{"compound": "Ag5ZnSb", "space_group": "P4/mmm", "method": "r2SCAN", "N(E) within ~0.4 eV of EF [states/eV per atom]": 0.354, "G_VRH [GPa]": 18.27, "polycrystalline Young's modulus (Hill) [GPa]": 51.01, "elastic stiffness coefficient c11 [GPa]": 89.70, "elastic stiffness coefficient c12 [GPa]": 70.32, "elastic stiffness coefficient c13 [GPa]": 82.91}
{"compound": "Ti5HfC3N3", "space_group": "No. 99", "method": "r2SCAN+SOC", "N(E) within ~0.4 eV of EF [states/eV per atom]": 0.315}
{"compound": "ordered Hf0.5Zr0.5Al2", "space_group": "No. 216", "system": "scandium incorporated on the zirconium sublattice, site fraction 1/4", "method": "HSE06", "N(E) within ~0.4 eV of EF [states/eV per atom]": 0.285}
{"compound": "Ir8Nb", "space_group": "No. 139", "system": "neutral antisite niobium on the iridium sublattice (next to 11 Ir and 1 Nb), 27 atoms/cell", "method": "LDA", "N(E) within ~0.4 eV of EF [states/eV per atom]": 0.909}
{"compound": "GaPt3O8", "space_group": "No. 166", "system": "neutral native gallium interstitial, 24 atoms/cell", "method": "rVV10", "N(E) within ~0.4 eV of EF [states/eV per atom]": 0.299}
{"compound": "PdCrAs", "space_group": "No. 62", "method": "r2SCAN+rVV10", "N(E) within ~0.4 eV of EF [states/eV per atom]": 0.327, "spin polarization around the Fermi energy [%]": 27.86, "highest spin magnetic moment among all atomic sites [μB]": 3.422}
{"compound": "Mo4WNb3", "space_group": "No. 123", "method": "HSE06", "N(E) within ~0.4 eV of EF [states/eV per atom]": 0.471}
{"compound": "V2MgO4", "space_group": "No. 141", "system": "gold incorporated on the magnesium sublattice, site fraction 1/4", "method": "PBEsol", "remark": "not the ground state", "N(E) within ~0.4 eV of EF [states/eV per atom]": 0.630, "spin polarization around the Fermi energy [%]": 78.35, "net spin magnetization integrated over the cell [μB]": 14.61, "highest spin magnetic moment among all atomic sites [μB]": 1.486}
{"compound": "AlTiO3", "space_group": "No. 62", "method": "PBEsol", "N(E) within ~0.4 eV of EF [states/eV per atom]": 0.431, "spin polarization around the Fermi energy [%]": 97.03, "highest spin magnetic moment among all atomic sites [μB]": 0.906, "energy of mixing ΔE_mix (reference states: Al2O3 and Ti2O3, both in space group Pbcn) [meV atom⁻¹]": 73.02}
{"compound": "Mg2Ca6N", "space_group": "No. 225", "system": "neutral calcium vacancy defect, 36 atoms/cell", "method": "PBEsol", "N(E) within ~0.4 eV of EF [states/eV per atom]": 0.838}
{"compound": "L12 TiPd3", "space_group": "Pm-3m", "system": "Co substituting for Pd, 1 in 24", "method": "r2SCAN+rVV10", "remark": "doubtful", "N(E) within ~0.4 eV of EF [states/eV per atom]": 0.290}
{"compound": "AlV3Nb2", "space_group": "No. 166", "system": "molybdenum incorporated on the vanadium sublattice, site fraction 1/12", "method": "r2SCAN+SOC", "N(E) within ~0.4 eV of EF [states/eV per atom]": 0.992}